DFT results

crystal, symmetry, system, functional, valence band maximum below the vacuum level [eV]
SiN2, #205, "(201) slab, top layer N, then N and 2 Si, from the bulk band edges", r2SCAN, 6.92
CdGaSbS, R3m, "(01-18) surface, ending in GaSb over CdS, from the bulk band edges", r2SCAN+rVV10, 4.83